First-principles data

- HfO2 (Pca21), C on O's site next to La on Hf's site, in its lowest form at each charge: HSE (remark: the supercell may bias an open shell's anisotropy; a charge isn't stable at this strain; not checked against measurements) change in formation energy at +2% biaxial strain in the (001) plane (charge 0) -501 meV, change in formation energy at +1% strain under uniaxial stress along [100] (charge 0) -135 meV